- C32H24Cl2Cu2N4O6 (P-1): r²SCAN+rVV10 mean Bader effective charge Q_B of N -1.32 e, mean Bader effective charge Q_B of H 0.19 e, mean Bader effective charge Q_B of Cu 1.18 e, mean Bader effective charge Q_B of C 0.23 e, mean Bader effective charge Q_B of O -1.24 e, mean Bader effective charge Q_B of Cl -0.74 e
- HfPdAuGa (F-43m, No. 216): DFT (r2SCAN) mean Bader effective charge Q_B of Hf 1.82 e, mean Bader effective charge Q_B of Pd -0.91 e, mean Bader effective charge Q_B of Au -1.19 e, mean Bader effective charge Q_B of Ga 0.28 e
- TaNb3Ru6 (P21/m, No. 11): DFT (r2SCAN) mean Bader effective charge Q_B of Ta 1.31 e, mean Bader effective charge Q_B of Nb 1.24 e, mean Bader effective charge Q_B of Ru -0.84 e
- LiAg2Ge (Fm-3m, No. 225): DFT (r2SCAN) mean Bader effective charge Q_B of Li 0.87 e, mean Bader effective charge Q_B of Ag -0.30 e, mean Bader effective charge Q_B of Ge -0.26 e
- Mg6AuGa2 (Immm, No. 71): DFT (r2SCAN) mean Bader effective charge Q_B of Mg 1.46 e, mean Bader effective charge Q_B of Au -2.98 e, mean Bader effective charge Q_B of Ga -2.88 e
- Ca3Pd4 (R-3, No. 148): DFT (r2SCAN) mean Bader effective charge Q_B of Ca 1.34 e, mean Bader effective charge Q_B of Pd -1.01 e
- Nb6IrSn (Pm-3, No. 200): DFT (r2SCAN) mean Bader effective charge Q_B of Nb 0.53 e, mean Bader effective charge Q_B of Ir -2.15 e, mean Bader effective charge Q_B of Sn -1.03 e
- ZrTi5Ni6 (Cmmm, No. 65): DFT (r2SCAN) mean Bader effective charge Q_B of Zr 1.40 e, mean Bader effective charge Q_B of Ti 1.28 e, mean Bader effective charge Q_B of Ni -1.30 e